DFT results

Calculations on a neutral Fe vacancy in FeNiSnO4 [Imma] (28-atom cell) with DFT (r2SCAN) yield an average nearest-neighbor outward relaxation at the defect site of 0.120 Å and a largest host-atom relaxation distance of 0.171 Å.

Calculations on neutral Ga on the In site (site 1 of 4) in AsGa$_{2}$In$_{4}$N$_{5}$ [#1] (supercell of 24 atoms) with DFT (r2SCAN) yield an average nearest-neighbor outward relaxation at the defect site of -0.136 Å and a largest host-atom relaxation distance of 0.148 Å.

Calculations on neutral Pd on the Fe site (next to 2 Fe, 4 Ni, 4 Pd and 2 Pt) in Fe$_{3}$Ni$_{2}$Pd$_{2}$Pt [#8] (supercell of 32 atoms) with DFT (PBEsol) yield an average nearest-neighbor outward relaxation at the defect site of 0.034 Å and a largest host-atom relaxation distance of 0.119 Å.

Calculations on neutral Fe on the Be site (12-fold site) in Be$_{12}$Fe [#139] (supercell of 52 atoms) with DFT (r2SCAN) yield an average nearest-neighbor outward relaxation at the defect site of 0.020 Å and a largest host-atom relaxation distance of 0.138 Å.

With DFT (r2SCAN), we obtain for a neutral Ga-on-Mn antisite in Mg2MnGaN4 [Pmn21] (32-atom cell) an average nearest-neighbor outward relaxation at the defect site of 0.142 Å and a largest host-atom relaxation distance of 0.158 Å.

Calculations on a neutral Al-site vacancy in Al$_{2}$MgPt$_{9}$ [#123] (supercell of 48 atoms) with DFT (r2SCAN) yield an average nearest-neighbor outward relaxation at the defect site of -0.012 Å and a largest host-atom relaxation distance of 0.056 Å.

With DFT (r2SCAN), we obtain for a neutral Pd-site vacancy (next to 2 Ca, 8 Pd and 2 Y) in CaPd$_{6}$Y [#123] (supercell of 32 atoms) an average nearest-neighbor outward relaxation at the defect site of -0.017 Å and a largest host-atom relaxation distance of 0.138 Å.

With DFT (r2SCAN), we obtain for a neutral As-site vacancy in AsGa$_{2}$InN$_{2}$ [#44] (supercell of 30 atoms) an average nearest-neighbor outward relaxation at the defect site of -0.298 Å and a largest host-atom relaxation distance of 0.500 Å.

With DFT (r2SCAN), we obtain for a neutral Cu-site vacancy (7-fold site) in AgCu$_{8}$Se$_{6}$ [#148] (supercell of 30 atoms) an average nearest-neighbor outward relaxation at the defect site of -0.229 Å and a largest host-atom relaxation distance of 0.537 Å.

With DFT (r2SCAN), we obtain for neutral W on the Al site (site 2 of 3) in Al$_{3}$W [#25] (supercell of 32 atoms) an average nearest-neighbor outward relaxation at the defect site of -0.002 Å and a largest host-atom relaxation distance of 0.060 Å.

With DFT (r2SCAN), we obtain for a neutral Bi-site vacancy (site 2 of 2) in AgBi$_{2}$LiSe$_{4}$ [#10] (supercell of 32 atoms) an average nearest-neighbor outward relaxation at the defect site of 0.088 Å and a largest host-atom relaxation distance of 0.192 Å.

With DFT (r2SCAN), we obtain for neutral Nb on the Zr site in N$_{3}$Nb$_{2}$Zr [#155] (supercell of 48 atoms) an average nearest-neighbor outward relaxation at the defect site of -0.035 Å and a largest host-atom relaxation distance of 0.037 Å.

With DFT (r2SCAN), we obtain for a neutral P-site vacancy (site 6 of 6) in Al$_{4}$GaInP$_{6}$ [#156] (supercell of 36 atoms) an average nearest-neighbor outward relaxation at the defect site of -0.200 Å and a largest host-atom relaxation distance of 0.751 Å.

With DFT (r2SCAN), we obtain for a neutral W vacancy in Hf2Ta2WC5 [R-3m] (40-atom cell) an average nearest-neighbor outward relaxation at the defect site of 0.035 Å and a largest host-atom relaxation distance of 0.095 Å.

Calculations on a neutral La-site vacancy in As$_{2}$CdLa$_{2}$O$_{2}$Zn [#115] (supercell of 32 atoms) with DFT (r2SCAN) yield an average nearest-neighbor outward relaxation at the defect site of 0.256 Å and a largest host-atom relaxation distance of 0.258 Å.

Calculations on a neutral Si-site vacancy in Cu$_{6}$MgSi$_{2}$ [#123] (supercell of 36 atoms) with DFT (r2SCAN) yield an average nearest-neighbor outward relaxation at the defect site of -0.140 Å and a largest host-atom relaxation distance of 0.304 Å.

Calculations on neutral Fe on the vanadium site in FePt$_{6}$V$_{2}$ [#189] (supercell of 27 atoms) with DFT (PBEsol) (remark: not the ground state) yield an average nearest-neighbor outward relaxation at the defect site of 0.006 Å and a largest host-atom relaxation distance of 0.021 Å.

Calculations on a neutral Se-site vacancy (site 8 of 8) in Ga$_{5}$In$_{3}$Se$_{8}$ [#156] (supercell of 64 atoms) with r2SCAN+D3(BJ) yield an average nearest-neighbor outward relaxation at the defect site of -0.266 Å and a largest host-atom relaxation distance of 0.271 Å.

With DFT (r2SCAN), we obtain for neutral Ba on the Na site (6-fold site) in Ba$_{6}$NNa$_{16}$ [#229] (supercell of 46 atoms) an average nearest-neighbor outward relaxation at the defect site of 0.238 Å and a largest host-atom relaxation distance of 0.244 Å.

Calculations on a neutral Bi vacancy in RbInBiH [R3m] (32-atom cell) with DFT (r2SCAN) yield an average nearest-neighbor outward relaxation at the defect site of -0.212 Å and a largest host-atom relaxation distance of 0.213 Å.

With DFT (r2SCAN), we obtain for a neutral Se-on-Te antisite (site 3 of 3) in Sr6SeTe5 [C2/m] (36-atom cell) an average nearest-neighbor outward relaxation at the defect site of -0.095 Å and a largest host-atom relaxation distance of 0.102 Å.

With DFT (r2SCAN), we obtain for neutral Pt on the vanadium site (site 2 of 2) in Ir$_{3}$Pt$_{3}$V$_{2}$ [#187] (supercell of 24 atoms) an average nearest-neighbor outward relaxation at the defect site of 0.036 Å and a largest host-atom relaxation distance of 0.048 Å.

With DFT (r2SCAN), we obtain for a neutral P-site vacancy in BP$_{2}$Ti$_{6}$ [#189] (supercell of 27 atoms) an average nearest-neighbor outward relaxation at the defect site of 0.023 Å and a largest host-atom relaxation distance of 0.091 Å.

With DFT (r2SCAN), we obtain for a neutral Ge-site vacancy (site 3 of 3) in Ge$_{3}$Mo$_{2}$ [#12] (supercell of 30 atoms) an average nearest-neighbor outward relaxation at the defect site of 0.098 Å and a largest host-atom relaxation distance of 0.259 Å.